DFT results

low-density a-InGaZnO₄ (ρ = 5.53 g/cm³), In atom (with a share of the trapped electrons; neighbours O at 2.07, 2.19 and 2.23 Å; nearest metal In at 2.93 Å; 2.23 Å from the defect) at an O vacancy holding one H (charge -1; as H on metal; the missing O was bonded to 3 In and 1 Ga; nearest metals Ga at 2.0 Å, In at 2.2 Å, In at 2.3 Å, In at 2.7 Å and In at 3.0 Å) by r²SCAN ΔSCF (remark: not checked against measurements; a learned potential made the glass; metals trap two of the electrons, and in HSE06 such forms are almost never as stable as charge +1; without the cell's charged background, about 0.2 eV higher per unit of positive charge) => In 3d core-level shift (CLS) from the mean In binding energy in the pristine film 0.00 eV